First-principles data

Q: What does DFT-r2SCAN give for the (131) surface plane of orthorhombic Mn<sub>2</sub>FeGa<sub>2</sub>Al (space group Cmmm, orthorhombic) (slab: large)?
A: The meta-GGA (r2SCAN) adsorption energy for *H is -0.46 eV.

Q: What does DFT-r2SCAN give for the (0001) surface of Zr4C2O3 (space group R-3m) (slab: large)?
A: The meta-GGA (r2SCAN) adsorption energy for *H is 0.18 eV.